Computed values

4H-SiC(000-1) with bilayer-height steps and H termination away from the reaction site, reaction C2H2(g) → C2H2* (addition to dangling bonds; one C atom bonds to the bare site) at a bare Si atom at a step's edge, a neighbouring Si bears H, 2.62 nm² cell by r²SCAN+rVV10 → C-Si bond length of the newly formed bond in the product 1.91 angstrom